## AlN, Zn$_{\mathrm{Al}}$–S$_{\mathrm{N}}$ complex, charge 0, atom: Al with 3 N at 1.86 Å and 1 S at 2.23 Å, 2.2 Å from the defect
HSE06 ΔSCF on r²SCAN geometries results
remark: such values missed their lab check, which had only other elements
core-level Al 2p binding-energy shift (relative to the perfect crystal): 0.23 eV

## TaN(001)/a-Al$_{2}$O$_{3}$/TaN(001) stack, Al atom (bonded to 3 O at 1.75 to 1.79 Å and 1 N at 1.76 Å; 2.4 Å into the amorphous Al2O3 from the electrode's outer plane) in a stack
LAK ΔSCF on r²SCAN geometries results
remark: atoms' shifts narrowly missed their lab check; one small model of the interface; the stack has a lower, rebuilt form; the shift's zero is unsure by a few tenths of an eV; the frozen core made Al's shifts 12% off in test molecules
core-level Al 2p binding-energy shift (relative to the mean line 3 to 5.5 Å from the metal in the amorphous Al2O3): -1.25 eV

## monoclinic ZrO$_{2}$, Ge$_{\mathrm{Zr}}$–Al$_{\mathrm{Zr}}$ complex, charge -3, atom: Al with 6 O at 1.86 to 2.07 Å, part of the defect
PBEsol ΔSCF on r²SCAN geometries results
remark: such values missed their lab check, which had only other elements
core-level Al 2p binding-energy shift (relative to Al on Zr's site at charge -1): -0.39 eV

## amorphous Al$_{2}$O$_{3}$ layer between (110)-oriented molybdenum electrodes with an additional 6.2 oxygen atoms per square nanometre, Al atom (bonded to 4 O at 1.78 to 1.90 Å and 1 Mo at 3.14 Å; 2.2 Å from the defect's centre; 2.4 Å into the amorphous Al2O3 from the electrode's outer plane) at an O vacancy (1.2 Å outside the electrode's outer plane) in a stack
LAK ΔSCF on r²SCAN geometries results
remark: atoms' shifts narrowly missed their lab check; one small model of the interface; the stack has a lower, rebuilt form; the frozen core made Al's shifts 12% off in test molecules
core-level Al 2p binding-energy shift (relative to the same atom without the defect): -0.34 eV

## anatase TiO$_{2}$ (I4$_{1}$/amd), Y$_{\mathrm{Ti}}$–Al$_{\mathrm{Ti}}$ complex, charge -2, atom: Al with 6 O at 1.85 to 1.94 Å, part of the defect
r²SCAN ΔSCF results
remark: such values missed their lab check, which had only other elements
core-level Al 2p binding-energy shift (relative to Al on Ti's site at charge -1): -0.19 eV
initial-state part of the Al 2p shift (relative to Al on Ti's site at charge -1): -0.20 eV
final-state (screening) part of the Al 2p shift (relative to Al on Ti's site at charge -1): 0.01 eV

## Al$_{2}$O$_{3}$ film on the Al$_{0.25}$Ga$_{0.75}$N(0001) substrate, Al atom (bonded to 1 H at 1.60 Å and 3 O at 1.72 to 1.80 Å; bonded to the added H; 4.3 Å into the amorphous Al2O3 from the interface at the Ga face (0001) of Al0.25Ga0.75N) at interstitial H (charge -1; 3.4 Å into the amorphous Al2O3 from the interface at the Ga face (0001) of Al0.25Ga0.75N) in a stack
r²SCAN ΔSCF on HSE06 geometries results
remark: atoms' shifts narrowly missed their lab check; one small model of the interface; the glass has partly ordered; the frozen core made Al's shifts 12% off in test molecules; includes this model's interface dipole
core-level Al 2p binding-energy shift (relative to the mean line inside the Al0.25Ga0.75N without the defect): 1.00 eV

## Al$_{0.25}$Ga$_{0.75}$As/GaAs(001) with the Al$_{0.25}$Ga$_{0.75}$As coherently strained to the substrate, Al atom (bonded to 1 Ga at 2.41 Å and 3 As at 2.46 Å; bonded to the added Ga; 3.5 Å into the Al0.25Ga0.75As from the interface) at Ga on As's site (charge -1; spin moment 1 μB; 4.9 Å into the Al0.25Ga0.75As from the interface) in a stack
HSE06 ΔSCF results
remark: atoms' shifts narrowly missed their lab check; one small model of the interface; the alloy is an ordered stand-in; the mean of any spin-split line; not converged with the cell's size; the frozen core made Al's shifts 12% off in test molecules
core-level Al 2p binding-energy shift (relative to the mean line inside the Al0.25Ga0.75As without the defect): -1.08 eV

## Al$_{2}$O$_{3}$ film on the Si(001) substrate, Al atom (bonded to 4 O at 1.71 to 1.86 Å; 4.5 Å from the defect's centre; 3.2 Å into the amorphous Al2O3 from the interface) at a Si dangling bond (backed by two Si and one O) (charge 0; spin moment 1 μB; 0.6 Å into the Si from the interface) in a stack
PBEsol ΔSCF on HSE06 geometries results
remark: atoms' shifts narrowly missed their lab check; one small model of the interface; the mean of any spin-split line; the frozen core made Al's shifts 12% off in test molecules
core-level Al 2p binding-energy shift (relative to the mean line inside the amorphous Al2O3 without the defect): -0.75 eV